Sr2PtZn [R3m]
functional: r²SCAN+SOC
remark: doubtful
mean Fermi velocity: 4.611 10⁵ m/s

Ni$_{5}$Cu$_{7}$ [No. 156], at 1.5 GPa
functional: MACE-MPA-0 (machine-learned potential)
volume: 11.4 Å³ per atom